crystal & space group & case & functional & remark & result \\
\hline
Ca$_4$AsS$_2$Cl & I4/mmm & Si at the As position (SiAs), 1 of 4 replaced & B3PW91 & doubtful: the run may have ended in a false, metastable or unconverged electronic or spin state & computed widest gap near the Fermi level 1.212 eV; computed gap between filled and empty levels 0.000 eV; largest spin moment on one atom 0.224 μB \\
SnGe3Te4 & R3m & Bi substituting for Sn, 1 in 4 & r²SCAN & - & lattice constant a 8.487 Å; lattice constant c 11.54 Å; mean distance from the doped site to its 6 nearest neighbours 3.151 Å; change in volume per atom 0.858 % \\
Nb$_4$W$_2$Co$_8$CuAg & Fmmm & - & BEEF-vdW & - & density of states within about 0.4 eV of the Fermi level 0.942 states/eV per atom \\
TeO$_3$ & C2/m & 2D sheet, layer count 3 & HSE06+D3 & - & ionization potential 10.48 eV \\
FePtCu$_2$ (1 1 0) & P4mm & 5.7 Å thick film & PBEsol & - & work function 5.05 eV \\
Fe$_5$O$_8$ & C2/m & - & r²SCAN+rVV10 & - & magnetic moment 1.38 μB/atom \\
Cs$_2$RbMnO$_4$ (1 0 0) & Imm2 & 6.3 Å thick film & r²SCAN & - & electron affinity 1.42 eV \\
ordered Ga$_{0.75}$Al$_{0.25}$As$_{0.75}$Sb$_{0.25}$ & Cm & - & HSE06 & - & median energy of the optical transitions 4.580 eV \\
CaAgBi & Cmc2$_1$ & Mg at the Ag position (MgAg), 1 of 8 replaced & HSE06 & doubtful: it includes the strain energy of another functional's geometry & substitution energy 0.52 eV \\
LaOH & F$\bar{4}$3m & P at the O position (PO), 1 of 8 replaced & LDA & doubtful: the moment doesn't fit the electron count, so bands are partly filled on this k-mesh & net spin moment of the cell 0.895 μB; largest spin moment on one atom 0.329 μB \\
corundum-type Ti$_2$O$_3$ & R$\bar{3}$c & - & optB88-vdW & - & density of states within about 0.4 eV of the Fermi level 0.590 states/eV per atom \\
MgTiZn6 & P4/mmm & Ca substituting for Mg, 1 in 4 & r²SCAN & - & density of states within about 0.4 eV of the Fermi level 0.560 states/eV per atom \\
PbSnSe2 & P4/nmm & - & HSE06 & doubtful: the k-points may have missed a band edge, or a crossing of bands & computed smallest direct gap 0.167 eV \\
Sr$_2$BiSbV$_2$O$_{10}$ & P1 & - & MS1 & doubtful: it includes the strain energy of another functional's geometry & formation energy -2.41 eV/atom \\
Pt3CuAl2 & P4/mmm & (110) surface, 4.0 Å film & r²SCAN & - & mean distance to the nearest neighbour 2.476 Å; distance between the film's outermost nuclei 2.255 Å; shortest distance between two atoms 2.364 Å \\
La$_2$Ir$_3$PdSi$_4$ & P$\bar{4}$m2 & neutral La monovacancy (VLa), relative to the pure elements, supercell of 30 atoms & r²SCAN & - & formation energy 4.72 eV \\